Simulation summary

According to PBEsol (partly with r2SCAN force constants) + T-matrix and Boltzmann transport, a Rh dopant on an In site (RhIn) in rhombohedral indium gallium zinc oxide in R3m, No. 160 (ordered structure, neutral charge state, defect concentration 1×10²⁰ cm⁻³) (remark: the same calculation in r2SCAN missed its lab check; the real, disordered material conducts heat much less well) has an average defect scattering rate of 0.5 THz phonons from the force-constant difference alone of 0.0057 ns⁻¹, an average defect scattering rate of 1 THz phonons from the force-constant difference alone of 0.084 ns⁻¹, an average defect scattering rate of 1.5 THz phonons from the force-constant difference alone of 0.44 ns⁻¹, an average defect scattering rate of 2 THz phonons from the force-constant difference alone of 1.5 ns⁻¹, an average defect scattering rate of 3 THz phonons from the force-constant difference alone of 19 ns⁻¹ and an average defect scattering rate of 4 THz phonons from the force-constant difference alone of 35 ns⁻¹.
According to PBEsol on r2SCAN geometries, Sb substituting for Ti in amorphous TiN (mean of the per-site values) (remark: not checked against measurements; a learned potential made the glass) has a substitution energy relative to bulk Sb and bulk Ti of 5.33 eV.
According to RPBE on rescaled r2SCAN geometries, a free-standing 0.43 nm diameter [111] nanowire of TaC in Fm-3m (10 atoms per repeat, as Ta5C5, 300 K, current along the wire) (remark: not checked against measurements; partly reconstructed from the ideal cut; very sensitive to the Fermi level; run without spin, though it may be magnetic) has a ballistic Landauer conductance of 1.07 G₀, a ballistic electrical conductance divided by cross-section area of 0.565 ×10¹⁵ S/m², a ratio of ballistic conductance per cross-sectional area to that of the bulk of 0.504 and a relative conductivity σ/σ<sub>bulk</sub> (constant-τ approximation, same τ for both) of 0.378.
According to CCSD(T)//ωB97X-D3(BJ), the gas-phase protolysis SiH2ClOH + H2O → SiH2(OH)2 + HCl has a molar reaction enthalpy Δ<sub>r</sub>H at T = 298 K of -8.8 kJ mol⁻¹.
At the harmonic transition-state theory on optB88-vdW//rev-vdW-DF2 level, the reaction Rh(cyclo[CH2CH2CHCHCH2CHCHCH])(acac)* → Rh(acac)* + cyclo[CH2CH2CHCHCH2CHCHCH]* on Rh(100) (acac: acetylacetonate) (remark: the same calculation in rev-vdW-DF2 missed its lab check on barriers; only an estimate, as no saddle converged) shows a log10 of the forward rate constant in s⁻¹ at 200 °C of 2.3, a log10 of the forward rate constant in s⁻¹ at 300 °C of 4.4, a log10 of the forward rate constant in s⁻¹ at 400 °C of 5.8 and a common logarithm of the rate constant of the back reaction in s⁻¹ per site, at 300 °C and unit coverages of 0.7.
At the HSE06 (partly with r2SCAN force constants) + T-matrix and Boltzmann transport level, Br on As's site in ZB InAs (charge +2, no free-carrier scattering, 1e20 defects/cm³) (remark: the same calculation in r2SCAN missed its lab check on dopants that give free carriers) shows an avg. phonon-defect scattering rate (ΔM only, f = 0.5 THz) of 0.00011 ns⁻¹, an avg. phonon-defect scattering rate (ΔM only, f = 1 THz) of 0.0025 ns⁻¹, an avg. phonon-defect scattering rate (ΔM only, f = 1.5 THz) of 0.036 ns⁻¹ and an avg. phonon-defect scattering rate (ΔM only, f = 2 THz) of 0.043 ns⁻¹.
According to DFT-HSE06, charge-compensated Ga-doped tetragonal Hf<sub>0.75</sub>Zr<sub>0.25</sub>O<sub>2</sub> (P42/nmc) with Ga on 12.5% of cation sites and vacancies on 3.12% of O sites (unstressed, disorder represented by a single Hf<sub>21</sub>Zr<sub>7</sub>Ga<sub>4</sub>O<sub>62</sub> quasirandom cell) (remark: not checked against measurements; the tetragonal cell is distorted, and is tetragonal only on average) has a mean high-frequency relative permittivity of 4.40.
At the DFT-HSE06 level, a Ti interstitial defect (Ti<sub>i</sub>) in cubic indium aluminum phosphide InAl<sub>3</sub>P<sub>4</sub> in P-43m, No. 215 (alloy with an ordered atomic arrangement) (remark: a lower state may be missing; a charge may not be stable; a further charge may be stable; this method missed its lab check) shows a highest stable charge state of 4 e.